r²SCAN predicts that ZrPtSi (space group Pnma, orthorhombic) (remark: without LO-TO splitting) has a top optical phonon of 382 cm⁻¹.

r²SCAN predicts that MgRh2Si (space group Fm-3m, cubic) (remark: without LO-TO splitting) has a top optical phonon of 356 cm⁻¹.

r²SCAN gives CdSiTeO6 (space group P312) (remark: without LO-TO splitting) a top optical phonon of 750 cm⁻¹.

GGA-PBEsol gives WRh4 (space group I4/mmm, tetragonal) (remark: without LO-TO splitting) a top optical phonon of 243 cm⁻¹.